First-principles data

According to r²SCAN, Ti4Zn2O (space group Fd-3m) has an absorption cross section per particle volume (C_abs/V) for a small sphere immersed in water, 400 to 700 nm of 13 μm²/μm³ and an absorption cross section per particle volume (C_abs/V) for a small sphere immersed in water, 700 to 1350 nm of 4.7 μm²/μm³. According to r²SCAN, Mg14ZnAl (space group P4/mmm) has an absorption cross section per particle volume (C_abs/V) for a small sphere immersed in water, 400 to 700 nm of 4.6 μm²/μm³ and an absorption cross section per particle volume (C_abs/V) for a small sphere immersed in water, 700 to 1350 nm of 1.1 μm²/μm³. At the r²SCAN level, Ge3Pt2Rh (space group R-3c) shows an absorption cross section per particle volume (C_abs/V) for a small sphere immersed in water, 400 to 700 nm of 17 μm²/μm³ and an absorption cross section per particle volume (C_abs/V) for a small sphere immersed in water, 700 to 1350 nm of 7.3 μm²/μm³. According to r²SCAN, Ca3Ni3Zn (space group Cmcm) has an absorption cross section per particle volume (C_abs/V) for a small sphere immersed in water, 400 to 700 nm of 21 μm²/μm³ and an absorption cross section per particle volume (C_abs/V) for a small sphere immersed in water, 700 to 1350 nm of 6.8 μm²/μm³. At the r²SCAN level, Ba2GaIn2 (space group C2/m) shows an absorption cross section per particle volume (C_abs/V) for a small sphere immersed in water, 400 to 700 nm of 19 μm²/μm³ and an absorption cross section per particle volume (C_abs/V) for a small sphere immersed in water, 700 to 1350 nm of 6.4 μm²/μm³. At the r²SCAN level, NbSbSc (space group Pnma) shows an absorption cross section per particle volume (C_abs/V) for a small sphere immersed in water, 400 to 700 nm of 14 μm²/μm³ and an absorption cross section per particle volume (C_abs/V) for a small sphere immersed in water, 700 to 1350 nm of 4.8 μm²/μm³. According to r²SCAN, ordered Sc2Se2.5S0.5 (space group C2/m) has an absorption cross section per particle volume (C_abs/V) for a small sphere immersed in water, 400 to 700 nm of 7.6 μm²/μm³ and an absorption cross section per particle volume (C_abs/V) for a small sphere immersed in water, 700 to 1350 nm of 0.11 μm²/μm³. At the r²SCAN level, Al12AuLa4 (space group Im-3m) shows an absorption cross section per particle volume (C_abs/V) for a small sphere immersed in water, 400 to 700 nm of 12 μm²/μm³ and an absorption cross section per particle volume (C_abs/V) for a small sphere immersed in water, 700 to 1350 nm of 3.9 μm²/μm³. At the r2SCAN+rVV10 level, Bi2CaSc (space group R-3m) shows an absorption cross section per particle volume (C_abs/V) for a small sphere immersed in water, 400 to 700 nm of 17 μm²/μm³ and an absorption cross section per particle volume (C_abs/V) for a small sphere immersed in water, 700 to 1350 nm of 9.0 μm²/μm³. According to r²SCAN, Mg8Zn2Sn (space group C2/m) has an absorption cross section per particle volume (C_abs/V) for a small sphere immersed in water, 400 to 700 nm of 7.4 μm²/μm³ and an absorption cross section per particle volume (C_abs/V) for a small sphere immersed in water, 700 to 1350 nm of 2.5 μm²/μm³. According to r²SCAN, Hf3Ru (space group Immm) has an absorption cross section per particle volume (C_abs/V) for a small sphere immersed in water, 400 to 700 nm of 13 μm²/μm³ and an absorption cross section per particle volume (C_abs/V) for a small sphere immersed in water, 700 to 1350 nm of 4.9 μm²/μm³. According to r²SCAN, C14 Laves phase CaLi2 has an absorption cross section per particle volume (C_abs/V) for a small sphere immersed in water, 400 to 700 nm of 117 μm²/μm³ and an absorption cross section per particle volume (C_abs/V) for a small sphere immersed in water, 700 to 1350 nm of 1.8 μm²/μm³. At the r²SCAN level, Ca3Ga2Si4 (space group C2/m) shows an absorption cross section per particle volume (C_abs/V) for a small sphere immersed in water, 400 to 700 nm of 16 μm²/μm³ and an absorption cross section per particle volume (C_abs/V) for a small sphere immersed in water, 700 to 1350 nm of 10 μm²/μm³. At the r2SCAN+rVV10 level, Au3Ba2Bi4Cu (space group P-4m2) shows an absorption cross section per particle volume (C_abs/V) for a small sphere immersed in water, 400 to 700 nm of 16 μm²/μm³ and an absorption cross section per particle volume (C_abs/V) for a small sphere immersed in water, 700 to 1350 nm of 6.4 μm²/μm³. According to r²SCAN, Al3In2SnSr5 (space group P-6m2) has an absorption cross section per particle volume (C_abs/V) for a small sphere immersed in water, 400 to 700 nm of 17 μm²/μm³ and an absorption cross section per particle volume (C_abs/V) for a small sphere immersed in water, 700 to 1350 nm of 4.4 μm²/μm³. At the r²SCAN level, Ag5InSr (space group I-4m2) shows an absorption cross section per particle volume (C_abs/V) for a small sphere immersed in water, 400 to 700 nm of 28 μm²/μm³ and an absorption cross section per particle volume (C_abs/V) for a small sphere immersed in water, 700 to 1350 nm of 2.9 μm²/μm³. According to r²SCAN, Y2MgRh4Ga3 (space group P-4m2) has an absorption cross section per particle volume (C_abs/V) for a small sphere immersed in water, 400 to 700 nm of 17 μm²/μm³ and an absorption cross section per particle volume (C_abs/V) for a small sphere immersed in water, 700 to 1350 nm of 5.1 μm²/μm³. At the r²SCAN level, MnTa4W (space group P4/mmm) shows an absorption cross section per particle volume (C_abs/V) for a small sphere immersed in water, 400 to 700 nm of 10 μm²/μm³ and an absorption cross section per particle volume (C_abs/V) for a small sphere immersed in water, 700 to 1350 nm of 4.5 μm²/μm³. At the r²SCAN level, BaZn3Sn3 (space group R-3m) shows an absorption cross section per particle volume (C_abs/V) for a small sphere immersed in water, 400 to 700 nm of 9.9 μm²/μm³ and an absorption cross section per particle volume (C_abs/V) for a small sphere immersed in water, 700 to 1350 nm of 3.9 μm²/μm³. According to r²SCAN, AlCePd (space group P-62m) has an absorption cross section per particle volume (C_abs/V) for a small sphere immersed in water, 400 to 700 nm of 19 μm²/μm³ and an absorption cross section per particle volume (C_abs/V) for a small sphere immersed in water, 700 to 1350 nm of 5.2 μm²/μm³. At the r²SCAN level, MnRu2V (space group P4/mmm) shows an absorption cross section per particle volume (C_abs/V) for a small sphere immersed in water, 400 to 700 nm of 7.5 μm²/μm³ and an absorption cross section per particle volume (C_abs/V) for a small sphere immersed in water, 700 to 1350 nm of 2.5 μm²/μm³. According to r²SCAN, Ge3LaNi (space group Cmmm) has an absorption cross section per particle volume (C_abs/V) for a small sphere immersed in water, 400 to 700 nm of 15 μm²/μm³ and an absorption cross section per particle volume (C_abs/V) for a small sphere immersed in water, 700 to 1350 nm of 4.8 μm²/μm³. According to r²SCAN, GePt3Si4Sr2 (space group P-4m2) has an absorption cross section per particle volume (C_abs/V) for a small sphere immersed in water, 400 to 700 nm of 23 μm²/μm³ and an absorption cross section per particle volume (C_abs/V) for a small sphere immersed in water, 700 to 1350 nm of 5.3 μm²/μm³. According to r²SCAN, Fe5IrPt2 (space group I4/mmm) has an absorption cross section per particle volume (C_abs/V) for a small sphere immersed in water, 400 to 700 nm of 13 μm²/μm³ and an absorption cross section per particle volume (C_abs/V) for a small sphere immersed in water, 700 to 1350 nm of 5.1 μm²/μm³. At the r²SCAN level, B2CuRh5Y2 (space group P4/mbm) shows an absorption cross section per particle volume (C_abs/V) for a small sphere immersed in water, 400 to 700 nm of 16 μm²/μm³ and an absorption cross section per particle volume (C_abs/V) for a small sphere immersed in water, 700 to 1350 nm of 4.5 μm²/μm³. At the r²SCAN level, ScMgCu2Ga2 (space group P-3m1) shows an absorption cross section per particle volume (C_abs/V) for a small sphere immersed in water, 400 to 700 nm of 17 μm²/μm³ and an absorption cross section per particle volume (C_abs/V) for a small sphere immersed in water, 700 to 1350 nm of 7.4 μm²/μm³. At the r²SCAN level, CaCu8In3 (space group R3m) shows an absorption cross section per particle volume (C_abs/V) for a small sphere immersed in water, 400 to 700 nm of 15 μm²/μm³ and an absorption cross section per particle volume (C_abs/V) for a small sphere immersed in water, 700 to 1350 nm of 4.2 μm²/μm³. At the r²SCAN level, MgRh4Y3 (space group R-3m) shows an absorption cross section per particle volume (C_abs/V) for a small sphere immersed in water, 400 to 700 nm of 24 μm²/μm³ and an absorption cross section per particle volume (C_abs/V) for a small sphere immersed in water, 700 to 1350 nm of 5.7 μm²/μm³. At the r²SCAN level, Mg6PdCu2 (space group Immm) shows an absorption cross section per particle volume (C_abs/V) for a small sphere immersed in water, 400 to 700 nm of 15 μm²/μm³ and an absorption cross section per particle volume (C_abs/V) for a small sphere immersed in water, 700 to 1350 nm of 2.3 μm²/μm³. According to r²SCAN, Bi2CSbSc5 (space group P4/mmm) has an absorption cross section per particle volume (C_abs/V) for a small sphere immersed in water, 400 to 700 nm of 13 μm²/μm³ and an absorption cross section per particle volume (C_abs/V) for a small sphere immersed in water, 700 to 1350 nm of 6.9 μm²/μm³. According to r2SCAN+rVV10, Hf3S8Sb (space group R-3m) has an absorption cross section per particle volume (C_abs/V) for a small sphere immersed in water, 400 to 700 nm of 7.5 μm²/μm³ and an absorption cross section per particle volume (C_abs/V) for a small sphere immersed in water, 700 to 1350 nm of 1.3 μm²/μm³. At the r²SCAN level, FN2Ti2 (space group I4/mmm) shows an absorption cross section per particle volume (C_abs/V) for a small sphere immersed in water, 400 to 700 nm of 11 μm²/μm³ and an absorption cross section per particle volume (C_abs/V) for a small sphere immersed in water, 700 to 1350 nm of 17 μm²/μm³.